{"compound": "melilite-type Ba2ZnGe2O7", "system": "Sb-for-Ge substitution, in the growth that favours it most", "method": "r²SCAN with HSE06 band edges", "formation energy with Fermi level at valence band top (charge +1) [eV]": -1.69, "formation energy with Fermi level at valence band top (charge 0) [eV]": 1.46, "formation energy with Fermi level at valence band top (charge -1) [eV]": 5.02}
{"compound": "Ag3HfF7", "space_group": "No. 8", "system": "Nb-for-Hf substitution, in the growth that favours it most", "method": "r²SCAN with HSE06 band edges", "remark": "further charges may be stable", "formation energy with Fermi level at valence band top (charge +1) [eV]": -1.63}
{"compound": "NbO2", "space_group": "P21/c", "system": "Cl on O's site, site 4e at 0.4 0.2 0.61, in the growth that favours it most", "method": "r²SCAN with HSE06 band edges", "formation energy with Fermi level at valence band top (charge +1) [eV]": 1.13}
{"compound": "M-type LuTaO4", "space_group": "C2/c", "system": "interstitial Ta, in the growth that favours it most", "method": "r²SCAN with HSE06 band edges", "formation energy with Fermi level at valence band top (charge +1) [eV]": 0.66}
{"compound": "ZrNBr", "space_group": "R-3m", "system": "Al on Zr's site, in the growth that favours it most", "method": "r²SCAN+rVV10 with HSE06 band edges", "remark": "further charges may be stable", "formation energy with Fermi level at valence band top (charge +3) [eV]": 2.75, "formation energy with Fermi level at valence band top (charge +1) [eV]": 2.85}
{"compound": "ferroelectric orthorhombic ZrO2", "system": "W-for-Zr substitution, in the growth that favours it most", "method": "r²SCAN with HSE06 band edges", "remark": "further charges may be stable", "formation energy with Fermi level at valence band top (charge +2) [eV]": -5.52, "formation energy with Fermi level at valence band top (charge -1) [eV]": 5.95, "formation energy with Fermi level at valence band top (charge -2) [eV]": 10.74, "formation energy with Fermi level at valence band top (charge -3) [eV]": 15.52, "formation energy with Fermi level at valence band top (charge -4) [eV]": 20.74}
{"compound": "ordered Mg0.125Cd0.875O", "space_group": "No. 156", "system": "Cd antisite on the Mg site, in the growth that favours it most", "method": "r²SCAN with HSE06 band edges", "remark": "Its formation energy is below zero at every Fermi level, so either the crystal takes up this defect in bulk, or a competing phase that would limit it isn't listed", "formation energy with Fermi level at valence band top (charge 0) [eV]": -0.16}
{"compound": "Bi(HSeO3)(SeO3)", "space_group": "No. 9", "system": "Sn-for-Bi substitution, in the growth that favours it most", "method": "r²SCAN+rVV10 with HSE06 band edges", "formation energy with Fermi level at valence band top (charge +1) [eV]": -1.00}